Computed values

wurtzite GaN (space group P63mc), Fe on Ga's site next to Mg on Ga's site, charge 0, spin 2, about Cs symmetry, nucleus: Ga with 4 N at 1.94 to 1.99 Å, 3.18 Å from the atom with the most spin, mean of 2 alike by HSE06 hybrid DFT (remark: the isotropic part lacks core polarization) -> isotropic hf interaction constant a of ⁶⁹Ga 11.8 MHz, ⁶⁹Ga anisotropic hyperfine parameter b (A∥ = a + 2b) 0.67 MHz